Computed values

compound & system & theory & remark & result \\
\hline
cyclo[C(CHCH)CHCHCHCHCH]* + O* → cyclo[C(CCH)CHCHCHCHCH]* + OH* on Mo(110) & - & rev-vdW-DF2 & - & transition-state C–H bond length for the bond being broken 1.59 Å; d(H–O) at the transition state for the incipient bond 1.21 Å; magnitude of the imaginary vibrational wavenumber at the saddle point, slab kept rigid 1582 cm⁻¹; net Bader charge of the adsorbate at the transition state -2.63 e; zero-point energy correction to the forward activation energy -0.15 eV \\
the reaction CH3CH2I* → CH2CH2I* + H* on Ru(0001) precovered with 1.9 (EtCp) per nm² & 1.59 nm² cell & rev-vdW-DF2 & the saddle is mainly another motion than the bond's breaking; a reactant or product has no intact minimum; further bonds break past the saddle & transition-state C–H bond length for the bond being broken 1.15 Å; magnitude of the imaginary vibrational wavenumber at the saddle point, slab kept rigid 76 cm⁻¹; net Bader charge of the adsorbate at the transition state -0.13 e; zero-point energy correction to the forward activation energy -0.07 eV \\
dissociation of adsorbed CHCCHC into adsorbed CCHCC and H on Ir(211) & - & rev-vdW-DF2 & - & transition-state C–H bond length for the bond being broken 1.50 Å; magnitude of the imaginary vibrational wavenumber at the saddle point, slab kept rigid 922 cm⁻¹; net Bader charge of the adsorbate at the transition state -0.74 e; zero-point energy correction to the forward activation energy -0.15 eV \\
H transfer from adsorbed cyclo[CH₂CH₂CH₂CHCH₂CH₂CHCH] to the Rh(111) surface to form adsorbed cod & cod: 1,5-cyclooctadiene & rev-vdW-DF2 & - & transition-state C–H bond length for the bond being broken 1.19 Å; magnitude of the imaginary vibrational wavenumber at the saddle point, slab kept rigid 132 cm⁻¹; net Bader charge of the adsorbate at the transition state -0.03 e; zero-point energy correction to the forward activation energy -0.03 eV \\